When Mg replacing Be (Mg_{Be}) in CsBeCuS2 [Cmme, orthorhombic] (1-in-8 replacement) is calculated with MS0 (remark: doubtful: it includes the strain energy of another functional's geometry), the energy of substitution is -0.7 eV.

We ran TM on A15 Ta3Au [Pm-3n] and found that its DOS near EF (about ±0.4 eV) is 1.124 states/eV per atom.

When the (100) facet of RbLi2F3 [Immm, orthorhombic] (3.8-Å-thick slab) is calculated with DFT (PBEsol), the E_vac − E_VBM is 6.9 eV.

We ran r2SCAN+SOC on the (100) facet of Pd5In2Ge [Pbam, orthorhombic] (11.2-Å-thick slab) (remark: doubtful: it includes the strain energy of another functional's geometry) and found that its surface energy per unit area is 1.0 J/m².

We ran DFT (PBEsol) on the (10-10) facet of Ir2Rh [P-3m1, trigonal] (9.3-Å-thick slab) and found that its surface energy per unit area is 3.1 J/m².

When the (010) surface of MgZn2Se2Te [Cm] (4.2 Å film) is calculated with MS0, the E_vac − E_VBM is 6.0 eV.

When a neutral native Pb interstitial (Pb_{i}) in ordered PbSe0.5Te0.5 [Pmmn, orthorhombic] (32-atom cell, chemical potentials of the pure elements) is calculated with DFT (PBEsol), the E_f is 2.0 eV.

We ran r2SCAN meta-GGA on AuBi [Fddd, orthorhombic] (remark: doubtful) and found that its DOS near EF (about ±0.2 eV) is 0.413 states/eV per atom.

We ran HSE06 hybrid DFT on the (010) facet of ordered BeHg0.5Zn0.5Se2 [Cm, monoclinic] (7.7-Å-thick slab) and found that its calculated minimum direct band gap is 2.763 eV.

We ran HSE06 hybrid DFT on Br replacing Se (Br_{Se}) (site 2 of 3) in a sheet of Hf2PtSe3Te3 (1-in-9 replacement) (remark: doubtful: it includes the strain energy of another functional's geometry) and found that its energy of substitution is -0.2 eV.

We ran r2SCAN+SOC on Cu replacing Mg (Cu_{Mg}) in MgNi2In [P4/mmm, tetragonal] (1-in-8 replacement) and found that its DOS near EF (about ±0.4 eV) is 0.524 states/eV per atom.

We ran AM05 on the (010) surface of In4GaAs4Sb [Imm2] (8.6 Å film) and found that its E_vac − E_VBM is 4.5 eV.

When Nb replacing Ti (Nb_{Ti}) (3-fold site) in titanium monoxide (TiO) [P-62m, hexagonal] (1-in-18 replacement) is calculated with DFT (PBEsol) (remark: doubtful: the average over energy may be far from the value at the Fermi level itself, and can even change the other way), the DOS near EF (about ±0.4 eV) is 0.412 states/eV per atom.

When TaNiTe2 [Pmna, orthorhombic] is calculated with PBEsol+DMFT, the long-time d-shell moment in the paramagnet (maximum over sites) is 0.035 Bohr magnetons, the maximum instantaneous local moment of a d shell is 0.979 Bohr magnetons and the quasiparticle mass enhancement is 1.068.

We ran r2SCAN meta-GGA on the (001) facet of Pt4Ag [C2/m, monoclinic] (12.0-Å-thick slab) and found that its DOS near EF (about ±0.2 eV) is 1.373 states/eV per atom.

When the (010) facet of HfPdSi2 [Pmc21, orthorhombic] (7.0-Å-thick slab) is calculated with r2SCAN+rVV10+SOC, the E_vac − EF is 3.5 eV.

We ran HSE06 hybrid DFT on a (100) slab of Mg2Zn2Al (thickness: approx. 13 Å, indexing: ordered cell, substitution: Ca for outermost Mg) and found that its E_vac − EF is 2.8 eV.

When the (10-10) facet of VRu3 [P63/mmc, hexagonal] (4.7-Å-thick slab) is calculated with DFT (PBEsol), the surface energy per unit area is 2.8 J/m².

When CaCuBi [P-62m, hexagonal] is calculated with DFT (PBEsol), the bulk modulus B is 57 GPa.

When MgIrNiGa [F-43m, cubic] is calculated with DFT (PBEsol), the DOS near EF (about ±0.4 eV) is 0.397 states/eV per atom, the Hill-averaged shear modulus GH is 44.84 GPa, the VRH Young's modulus is 123.6 GPa, the C11 is 185.6 GPa, the C12 is 161.3 GPa and the C44 is 98.65 GPa.

When a neutral O vacancy defect (Vac_{O}) (6-fold site) in Sr2CrTaO6 [I4/m, tetragonal] (30-atom cell, chemical potentials of the pure elements) is calculated with r2SCAN meta-GGA (remark: not the ground state), the E_f is 6.2 eV.

When Na3Sr2CaSb2Bi [Amm2] is calculated with PET-OMat-S (machine-learned potential), the ΔHf is -0.8 eV atom⁻¹.

When the (100) surface of ScNi2Ge2 [I4/mmm] (7.7 Å film) is calculated with BEEF-vdW, the E_vac − EF is 4.5 eV.

When the (110) facet of half-Heusler ZrRuSb (15.5-Å-thick slab) is calculated with r2SCAN meta-GGA, the calculated band-gap energy is 0.0 eV.

When CaCr2B6 [Immm, orthorhombic] is calculated with DFT (PBEsol), the DOS near EF (about ±0.4 eV) is 0.427 states/eV per atom, the Hill-averaged shear modulus GH is 167.5 GPa, the VRH Young's modulus is 401.9 GPa, the Poisson's ratio from the Hill-averaged bulk and shear moduli is 0.200, the polycrystalline longitudinal sound velocity is 10.21 km s⁻¹ and the vt (polycrystal) is 6.255 km s⁻¹.

We ran r2SCAN+rVV10 on the (001) facet of BeTlBr3 [C2/m, monoclinic] (5.4-Å-thick slab) and found that its surface energy per unit area is 0.1 J/m².

When the (100) surface of RhCu5 [Cmmm] (3.7 Å film) is calculated with HISS (remark: doubtful), the DOS near EF (about ±0.2 eV) is 0.316 states/eV per atom.

We ran SevenNet-l3i5 (machine-learned potential) on HfZr2Se3Te2S [Cm, monoclinic] (remark: doubtful: it includes the strain energy of another functional's geometry) and found that its ΔHf is -1.2 eV atom⁻¹.

When Au replacing Pt (Au_{Pt}) (14-fold site) in Mg4Pt3 [R-3m, rhombohedral] (1-in-12 replacement) is calculated with HSEsol, the DOS near EF (about ±0.4 eV) is 0.283 states/eV per atom.

We ran DFT (PBEsol) on a neutral Sc vacancy defect (Vac_{Sc}) in ScTiPd2 [P4/mmm, tetragonal] (32 atoms/cell) and found that its DOS near EF (about ±0.4 eV) is 1.066 states/eV per atom.

We ran r2SCAN meta-GGA on Bi substituting for Zn (site 1 of 3) in Hg2Zn5Te7 [I-4m2] (1 in 10) and found that its lattice parameter a is 4.454 angstrom, its c lattice constant is 44.90 angstrom, its average of the 4 shortest interatomic distances from the doping site is 3.037 angstrom and its volume change per atom is 4.516 %.

We ran HSE06 hybrid DFT on the (110) facet of lead hafnate (PbHfO3) [C2/m, monoclinic] (11.2-Å-thick slab) and found that its E_vac − E_VBM is 5.6 eV.